Calculated properties

We ran PET-OMat-S (machine-learned potential) on Sr2BN2Br (R-3m) (-3% biaxial strain in the (0001) plane) and found that its strain energy is 12.02 meV per atom and its average in-plane stress (σxx + σyy)/2 (tensile > 0) is -2.981 GPa.

When ordered Zr0.25Ti0.75O2 (Cm) (+2.4% biaxial strain in the (100) plane, other dimensions held) is calculated with PET-OMat-S (machine-learned potential), the strain energy is 15.93 meV per atom and the average in-plane stress (σxx + σyy)/2 (tensile > 0) is 7.650 GPa.

When MgSc2C2 (P-6m2) (+1% biaxial strain in the (0001) plane) is calculated with AM05, the strain energy is 2.190 meV per atom and the average in-plane stress (σxx + σyy)/2 (tensile > 0) is 2.351 GPa.

When Ni2Co5Fe9 (P4/mmm) (-1.2% uniaxial strain along [100]) is calculated with PET-OMat-S (machine-learned potential), the strain energy is 0.427 meV per atom and the uniaxial stress σ (positive in tension) is -0.964 GPa.

We ran PET-OMat-S (machine-learned potential) on ordered AlAs0.5Sb0.5 (R3m) (-1.5% biaxial strain in the (0001) plane) and found that its strain energy is 4.848 meV per atom and its average in-plane stress (σxx + σyy)/2 (tensile > 0) is -1.934 GPa.

We ran rigid-ion Morse (force field) on ordered Mg0.5Zn0.5O (R3m) (-2.4% biaxial strain in the (0001) plane) and found that its strain energy is 10.36 meV per atom and its average in-plane stress (σxx + σyy)/2 (tensile > 0) is -5.957 GPa.

When Li2ZrTeO6 (R3) (+1.6% biaxial strain in the (0001) plane) is calculated with SevenNet-0 (machine-learned potential), the strain energy is 3.590 meV per atom and the average in-plane stress (σxx + σyy)/2 (tensile > 0) is 3.149 GPa.

When beta-dilithium sulfate (P21/c) (-2.25% uniaxial strain along [010], other dimensions held) is calculated with r²SCAN+D3(BJ), the strain energy is 1.504 meV per atom and the uniaxial stress σ (positive in tension) is -1.908 GPa.